First-principles data

r2SCAN gives TiGeO4 in P21/c a theoretical band gap of 1.95 eV.